Formula	Symmetry	Case	Method	net atomic charge of Ar from Bader analysis, defect charge state +2 [e]	net atomic charge of Ar from Bader analysis, defect charge state 0 [e]
InAl3As4	P-43m, #215	Ar at an interstitial site, alloy with ordered site occupancies	r2SCAN	-0.11	-0.21
GaAl3P4	P-43m, #215	Ar at an interstitial site, alloy with ordered site occupancies	r2SCAN	-0.08	-0.24